dehydrated a-SiO₂ (1.4 free OH nm⁻², strained and exposed Si), inhibitor layer of aniline (bound by aniline → C6H6N* + H*, opening a bond of the surface), surface cell area 1.45 nm²
functional: HSE06-D3(BJ)//r2SCAN+rVV10
remark: r2SCAN+rVV10 missed its lab check on layers' densities and losses; one more molecule would fit; one patch of a glass that a learned potential made; sensitive to the site; the slab has a lower form
saturation density of molecules, until sites are exhausted or further molecules bind over 1.2 eV more weakly than the first: 1.4 molecules per nm²

amorphous Al₂O₃ with 7.2 OH/nm², inhibitor layer of pentanenitrile (bound by BuCN + H* → C5H10N*), surface cell area 1.11 nm²
functional: optB88-vdW//r2SCAN+rVV10
remark: r2SCAN+rVV10 missed its lab check on layers' densities and losses; one patch of a glass that a learned potential made; sensitive to the site; the slab has a lower form; this layer may not form
saturation density of molecules, until sites are exhausted or further molecules bind over 0.5 eV more weakly than the first: 4.5 molecules per nm²

amorphous HfO₂ with 6.7 OH/nm², inhibitor layer of 1-hexyne (bound by BuCCH + OH* → C6H9* + H2O), surface cell area 1.19 nm²
functional: optB88-vdW//r2SCAN+rVV10
remark: r2SCAN+rVV10 missed its lab check on layers' densities and losses; one patch of a glass that a learned potential made; the full layer is unfavourable at 200 °C and 100 Pa
saturation density of molecules, until sites are exhausted or further molecules bind over 0.7 eV more weakly than the first: 5.9 molecules per nm²

bare Cu(111) surface, inhibitor layer of (dimethylamino)dimethyl(octyl)silane (bound by SiMe2(nOct)(NMe2) → SiC12H28N* + ½ H2), surface cell area 1.48 nm²
functional: optB88-vdW//r2SCAN+rVV10
remark: r2SCAN+rVV10 missed its lab check on layers' densities and losses
saturation density of molecules, until sites are exhausted or further molecules bind over 0.6 eV more weakly than the first: 1.3 molecules per nm²

bare Mo(110) surface, inhibitor layer of trichloro(propyl)silane (bound by Si(nPr)Cl3 → SiC3H7* + 3 Cl*), surface cell area 1.54 nm²
functional: r2SCAN+rVV10
remark: this method missed its lab check on layers' densities and losses; the first product reacted further
saturation density of molecules, until sites are exhausted or further molecules bind over 2.1 eV more weakly than the first: 2.0 molecules per nm²